DFT results

1. Zn2PI [P3m1, #156]: GGA-PBEsol (remark: doubtful) average high-frequency dielectric constant 7.496, directionally averaged long-wavelength refractive index 2.738
2. In2GaAl3N6 [P31m, #157]: r2SCAN meta-GGA average high-frequency dielectric constant 5.263, directionally averaged long-wavelength refractive index 2.294
3. Li4GeO4 [Cmcm, #63]: GGA-PBE average high-frequency dielectric constant 2.962, directionally averaged long-wavelength refractive index 1.721
4. Ge3Si3N8 [Pm, #6]: GGA-PBEsol average high-frequency dielectric constant 4.709, directionally averaged long-wavelength refractive index 2.170
5. Cs2TeBrCl5 [I4mm, #107]: GGA-PBEsol average high-frequency dielectric constant 3.521, directionally averaged long-wavelength refractive index 1.876, n_e − n_o 0.047
6. Cu3In2AlO6 [C2/m, #12]: GGA-PBE (remark: doubtful) average high-frequency dielectric constant 5.420
7. FeSeS [Pmn21, #31]: GGA-PBEsol (remark: doubtful) average high-frequency dielectric constant 23.06, directionally averaged long-wavelength refractive index 4.803
8. Th4O4Se3S [I4mm, #107]: r2SCAN meta-GGA average high-frequency dielectric constant 7.303, directionally averaged long-wavelength refractive index 2.703